## Si0.5Ge0.5(100)-p(2×2) (clean, buckled dimers), one impact of a neutral 50 eV Ar atom, normal incidence, impact parameter 0.80 Å to a topmost Ge and 1.81 Å to a second Ge 1.5 Å below the top, T = 0 K, at maximum force on the projectile
PBEsol on r2SCAN geometries results
remark: not checked against measurements; one trajectory, not a mean
PE vs. resting slab + distant projectile: 20.90 eV

## Al-site-doped AlP (F-43m) with 7.6×10²⁰ Mg atoms per cm³ (3.12% of that sublattice), periodic dopants in the neutral charge state, lattice vectors of the r2SCAN-relaxed undoped host, spin-orbit effects omitted
r2SCAN meta-GGA results
remark: not checked against measurements
host-core-aligned shift of the valence band maximum (VBM) with doping: 0.086 eV
spectral weight retained by the valence band edge: 90 %
Mg contribution to the valence band maximum: 0.9 %
doping-induced conduction band edge shift (aligned at the host cores): 0.051 eV
unfolded spectral weight of the conduction band minimum: 99 %
fraction of the conduction band edge state on magnesium: 0.5 %